Simulation summary

CsKTaBr4I2 (I-4m2)
functional: DFT-r2SCAN
remark: doubtful: the cell and its end members may not have kept one structure
energy relative to the composition-weighted average of Cs2TaBr4I2 and K2TaBr4I2 in their I4/mmm forms: 4.304 meV atom⁻¹